HSE06 run on Ba₂Pd₆CuP (space group R3̄m) finished: calculated band gap = 0.00 eV
r2SCAN+SOC run on In₂AlN₂As(100) (space group Imm2), 9.2 Å thick finished: electron affinity = 4.51 eV
r2SCAN run on CsCl-type PdAl, Li_{Al}, site fraction 1/16 finished: density of states within about 0.4 eV of the Fermi level = 0.307 states/eV per atom
HSEsol run on Mg8PdAu2 (space group Immm) finished: density of states within about 0.4 eV of the Fermi level = 0.292 states/eV per atom